Formula	Space group	Case	Method	Remark	Result	experimental value
Ba3In2Bi4	-	(010) film, about 7 Å thick (on the ordered crystal's own axes), with Al for the outermost In	HSE12s	-	calculated bandgap energy 0.35 eV	-
orthorhombic ZnSiN2	-	Ni-for-Zn substitution, 1 out of 8	PBEsol	-	substitution energy E_sub 2.13 eV	-
Gd3Ag3SiGe2	P-6	-	PBEsol	-	ΔE_f -0.69 eV per atom	-
Cs2LiAgBrCl3	Pmm2	-	PBEsol	-	VRH shear modulus G 6.18 GPa; isotropic Young's modulus in the Voigt–Reuss–Hill (VRH) scheme 16.80 GPa; maximum phonon frequency at Γ (simulation cell) 384.7 cm-1; median of the optical transition energies 8.710 eV; Poisson's ratio ν_H in the Hill approximation 0.358; aggregate compressional wave velocity V_P 2.680 km s⁻¹	-
CoNiCuSi	F-43m	Au-for-Co substitution, 1 out of 8	HSE06	doubtful	M_tot per cell 11.07 μ_B	-
Cd4HgS3Se2	Imm2	-	PET-MAD-S 1.6 (machine-learned potential)	-	incompressibility 54 GPa	-
Cs2SeO3	P-3m1	-	HSE06	doubtful	orientationally averaged effective hole mass (harmonic average) 2.516 m0	-
Ti4GaC2As	P-6m2	(11-20) slab, thickness t = 6.2 Å	r2SCAN	-	average nearest-neighbor distance 2.171 Å; distance between the top and bottom atomic planes of the slab 5.439 Å; minimum interatomic distance 1.992 Å	-
In2Te	Cmcm	(0 1 0) slab, thickness t = 12.9 Å	PET-MAD-S 1.6 (machine-learned potential)	-	γ_surf 0.37 J m⁻²	-
Hf3Zr2TaN6	P3m1	O-for-N substitution (site 5 of 6), 1 out of 24	SevenNet-l3i5 (machine-learned potential)	-	substitution energy E_sub -0.71 eV	-
La2CoSi	R3m	(11-20) slab, thickness t = 8.1 Å	LDA	doubtful: the gap is so narrow that the bands may be crossed or inverted	calculated direct band gap 0.098 eV	-
corundum-type Ti2O3	R-3c	(11-20) slab, thickness t = 5.0 Å	r2SCAN	-	DOS within ~0.2 eV of E_F 0.433 states/eV per atom	-
RuBi2O6	C2/m	S substituting for Bi (8-fold site), 1 in 8	PBEsol	-	DOS within ~0.4 eV of E_F 0.409 states/eV per atom	-
BaSr2CaO4	P4/mmm	-	SevenNet-0 (machine-learned potential)	-	cell volume per atom 18.2 A^3/atom	-
Zr2IBr5	Amm2	Te substituting for I, 1 in 4	OFR2	doubtful: it includes the strain energy of another functional's geometry	substitution energy E_sub 0.51 eV	-
InGeBr3	R-3	-	r2SCAN	doubtful	conduction-band effective mass 0.50 m0	-
MnBiSe2Br	Pnma	(001) surface, 12.7 Å film	r²SCAN+rVV10	not the ground state; doubtful: it includes the strain energy of another functional's geometry	γ_surf 0.47 J m⁻²	-
V3MnGa2C2	P3m1	-	BEEF-vdW	-	DOS within ~0.4 eV of E_F 0.639 states/eV per atom; spin polarisation near the Fermi level 5.52 %; highest spin moment of any atom 1.753 μ_B	-
CaAuZn2	P21/m	-	SOGGA	-	DOS within ~0.4 eV of E_F 0.491 states/eV per atom	-
Pt2Cu5	C2/c	(0 0 1) slab, thickness t = 10.2 Å	r2SCAN	-	WF 4.64 eV	-
Ni	-	(1 1 0) slab, thickness t = 4.9 Å	PBEsol	-	γ_surf 2.74 J m⁻²	Ni (Fm-3m): mean surface energy = 1.9 J/m²
InAlSbAs	P3m1	(11-20) slab, thickness t = 4.3 Å	HSE06	-	average nearest-neighbor distance 2.508 Å; distance between the top and bottom atomic planes of the slab 2.776 Å; minimum interatomic distance 2.413 Å	-
Hg2ZnSTe2	I-4m2	(100) surface, 8.7 Å film	mBEEF	-	E_vac − E_VBM 5.38 eV	-
Ni6In2SnSb	P2	Pb-for-In substitution (site 2 of 2), 1 out of 6	HSE12	-	DOS within ~0.4 eV of E_F 0.337 states/eV per atom	-
Zr2Si	I4/mcm	-	optB86b-vdW	-	DOS within ~0.4 eV of E_F 0.614 states/eV per atom	-
Li3AgO4	Pmmm	-	PBEsol	-	DOS within ~0.4 eV of E_F 0.216 states/eV per atom; maximum phonon frequency at Γ (simulation cell) 827.6 cm-1	-
Ca7Mg2N6	C2/m	O-for-N substitution (5-fold site), 1 out of 12	HSE06	-	length of lattice vector a 6.056 Å; b-axis lattice constant 12.60 Å; lattice parameter c 6.400 Å; average distance from the dopant site to its 5 nearest neighbors 2.377 Å; atomic volume change ΔΩ/Ω_0 -0.096 %	-
ZnTe	F-43m	Hf substituting for Zn, 12.5% Hf	PBEsol	doubtful: the moment doesn't fit the electron count, so bands are partly filled on this k-mesh	M_tot per cell 1.157 μ_B; highest spin moment of any atom 0.502 μ_B	-
Hf2TaSe6	-	sheet	r²SCAN+SOC	-	DOS within ~0.4 eV of E_F 0.371 states/eV per atom	-
AgCu2Al4	R-3m	(10-11) surface, 12.0 Å film	r2SCAN	-	WF 4.29 eV	-
Mg2PbMnO6	R3	-	EV93	-	highest spin moment of any atom 2.790 μ_B	-
Y3PdAl5	P31m	-	HSE06	-	DOS within ~0.4 eV of E_F 0.249 states/eV per atom	-